First-principles data

With r2SCAN+rVV10, we obtain for RbRh₄As₄ (I4/m, tetragonal) a formation energy of -0.43 eV per atom. Calculations on MgVWB₆ (R3m, rhombohedral) with PBE yield a formation energy of -0.42 eV per atom.